First-principles data

At the HSE06 level, a Ga-on-Ag antisite defect (Ga_Ag) in ordered AgGaTe0.5S1.5 (C2, no. 5) (remark: further charges may be stable) shows a transition level above valence band (+2/0) of 1.06 eV and a transition level below conduction band (+2/0) of 0.85 eV.